PBE+D3(BJ) gives Al2BiSb [P4mm, No. 99] a volume of 27 Å^3/atom. r2SCAN+rVV10 gives PtTaTe4 [P2/m, No. 10] a volume of 28 Å^3/atom.